Computed values

Mn3Co [Immm] by r²SCAN (remark: the magnetic order is undecided) → net spin moment 0.00 μB/atom
Be7Cd8SnSi16As32 [I-4] by HSE → net spin moment 0.00 μB/atom
HoAuIn [P-62m] by GGA-PBEsol (remark: 4f moments left out) → net spin moment 0.00 μB/atom
SrGa2As2 [R-3m] by r²SCAN+rVV10 → net spin moment 0.00 μB/atom
Mg7Hg2 [P-3m1] by r²SCAN → net spin moment 0.00 μB/atom
LaPtO3 [P21/c] by r²SCAN → net spin moment 0.00 μB/atom
Na3As-type Na3Sb by r²SCANh → net spin moment 0.00 μB/atom
Cu8GeS6 [Pmn21] by r²SCAN → net spin moment 0.00 μB/atom
PdAg7 [Fm-3m] by r²SCAN+rVV10 → net spin moment 0.00 μB/atom
Fe5Co3 [Im-3m] by r²SCAN → net spin moment 2.38 μB/atom
Gd12Nb3PO28 [C2/m] by r²SCAN (remark: the magnetic order is undecided) → net spin moment 0.64 μB/atom
Sc3Mg2Os [P-3m1] by r²SCAN → net spin moment 0.00 μB/atom
V7Ge [Im-3m] by r²SCAN → net spin moment 0.00 μB/atom
Tl2CoF4 [I4/mmm] by r²SCAN → net spin moment 0.00 μB/atom
Lu15BiO16Se8 [Cm] by r²SCANh → net spin moment 0.00 μB/atom
SmAuAs2 [Pnma] by r²SCAN (remark: 4f moments left out) → net spin moment 0.00 μB/atom
RbVN2 [I-42d] by r²SCAN → net spin moment 0.00 μB/atom
Y4BCl5 [C2/m] by r²SCAN+rVV10 → net spin moment 0.00 μB/atom
InVO4 [Cmcm] by r²SCAN → net spin moment 0.00 μB/atom
ZrMoAl [Cmcm] by r²SCAN → net spin moment 0.00 μB/atom
Ti2Zn3Al3 [Pmmm] by r²SCAN → net spin moment 0.00 μB/atom
LiPd2Be [Fm-3m] by r²SCAN → net spin moment 0.00 μB/atom
La5Bi4Se [Immm] by r²SCAN+rVV10 → net spin moment 0.00 μB/atom
La3HgO2 [Immm] by r²SCAN → net spin moment 0.00 μB/atom